Compound  Symmetry  Case  Method  Result
monoclinic SnSi2Ge3  C2/m, monoclinic  -  GGA-PBEsol  atomic volume 23.6 Å³ per atom
KNa2CrO4  I-42m  (100) surface, 5.7 Å film  HISS  total magnetic moment per atom 0.12 Bohr magnetons per atom
tetragonal Mn2Ir2Co2GaSi  P-4m2, tetragonal  Ge_Ga, 1 out of 4  r²SCAN  length of lattice vector a 4.136 angstrom; c 5.895 angstrom; mean distance between the dopant and its 8 nearest neighbours 2.554 angstrom; change in cell volume per atom 0.171 %
Ge2AlTaO6  R3  sheet, 1 layer  vdW-DF-C09  theoretical direct band gap 3.212 eV